Computed values

Compound	System	Functional	Remark	Result
(OH + H)/Si(100)-(2×1) (one pair per dimer, all OH on one side of the row)	surface O atom (bonded to Si, and to Mo of the adsorbate; level with the adsorbate-free surface's top heavy atom; one of 2 alike) beside the adsorbed product of the step O-H* + O-MoO2Cl* → (O)2MoO2* + HCl (earlier: MoO2Cl2 binds at O-H and loses Cl as HCl), surface coverage 0.85 nm⁻²	HSE06 ΔSCF on r2SCAN+rVV10 geometries	its lab check passed, but had no case like this; the product may have lower forms; less sure, as electrons probably drifted into a level that the hole pulls down	EB(O 1s) (adsorbate-free surface E_vac = 0, calibrated to one experimental line) 535.78 eV
Al vacancy on Al-terminated L12 Al3Zr(110)	bulk-truncated surface, most stable termination	RPBE	not checked against measurements	effective energy of formation at 300 °C with respect to the bulk stoichiometric crystal 0.28 eV
reaction NbO(NH2)(g) + e⁻ → Nb(NH2)⁺(g) + O⁻(g) + e⁻	-	B2GP-PLYP-D3(BJ)//ωB97X-D3(BJ)	not checked against measurements	thermochemical threshold at 0 K 12.66 eV
CH3NCH adsorbed on W(110)	-	rev-vdW-DF2	-	nearest surface W distance from adsorbate C 2.16 Å; nearest surface W distance from adsorbate N 2.16 Å; intra-adsorbate C–H bond length 1.10 Å; longest C-N bond length in the adsorbate 1.48 Å